DFT results

Compound; Space group; Case; Functional; Remark; Change in the relaxed work of separation per S atom (its segregation energy from the crystal to the new surface, negative if it embrittles) [eV]; Relative change in the relaxed work of separation (from the pure crystal's) [%]; Relaxed work of separation (both faces together) [J/m²]
cobalt disilicide (CoSi2); Fm-3m, no. 225; (111) cleavage through a layer of substitutional S on Si sites, C1 fluorite type, S density 2.05 nm⁻² (1/4 planar primitive cells), cell kept neutral, split between atomic planes 1.53 Å apart, Si as the outermost layer on each side; r2SCAN+rVV10 on r2SCAN geometries; not checked against measurements; -1.84; -15.7; 3.24